First-principles data

Compound; System; Functional; Remark; E_seg relative to a substitutional site in bulk W (negative if bound) [eV]
tin solute at the Σ5 (210)[001] coincidence-site-lattice symmetric tilt boundary in bcc tungsten; substituting for W on the boundary plane, one solute atom per 0.90 nm²; DFT (r2SCAN); this method missed its lab check; -1.05